Calculations on C2H5O3Re in No. 14 (under an applied pressure of 3 GPa) with SG4 yield a calculated smallest valence-to-conduction band gap at the same k-point of 3.595 eV.

With B3LYP, we obtain for Zn5HgSe3Te3 in No. 156 ([11-20]–[1-100] shear strain: +6.75%) a calculated smallest valence-to-conduction band gap at the same k-point of 1.258 eV.